We ran harmonic transition-state theory on optB88-vdW//rev-vdW-DF2 on the CH$_{2}$CO* fragmentation step giving CH$_{2}$* + CO* on an Mo(111) slab (remark: the same calculation in rev-vdW-DF2 missed its lab check on barriers) and found that its log10 of the forward rate coefficient in s⁻¹ at 200 °C is 6.6, its log10 of the forward rate coefficient in s⁻¹ at 300 °C is 7.7, its log10 of the forward rate coefficient in s⁻¹ at 400 °C is 8.5, its log10(k$_{rev}$/s⁻¹) at 300 °C, per site at unit coverages is 7.3 and its common logarithm of the reaction probability per molecule striking the surface from the gas at 300 °C is 0.0.
When CH$_{3}$CHCH$_{2}$* dissociation to CH$_{3}$CHCH* + H* at the (10$\bar{1}$5) surface of ruthenium is calculated with harmonic transition-state theory on optB88-vdW//rev-vdW-DF2 (remark: the same calculation in rev-vdW-DF2 missed its lab check on barriers), the log10 of the forward rate coefficient in s⁻¹ at 200 °C is 8.3, the log10 of the forward rate coefficient in s⁻¹ at 300 °C is 9.1, the log10 of the forward rate coefficient in s⁻¹ at 400 °C is 9.7, the log10(k$_{rev}$/s⁻¹) at 300 °C, per site at unit coverages is 9.3 and the common logarithm of the reaction probability per molecule striking the surface from the gas at 300 °C is 0.0.